DFT results

Q: What does RPBE//rev-vdW-DF2 give for an adlayer of RuCp on Ru(10-15) (periodic surface cell of 1.69 square nanometres) (remark: not checked against measurements; a forced packing, past saturation)?
A: The mean formation energy per adsorbate (4.7 per nm², against Ru(s), CH4(g) and H2(g)) is 6.97 eV.